DFT results

formula & symmetry & case & theory & remark & ΔE_sub [eV] \\
\hline
FeSi-type RuSi & P213, #198 & copper on the ruthenium site (CuRu), substitution level 1/32 & PBEsol & doubtful: it includes the strain energy of another functional's geometry & 1.06 \\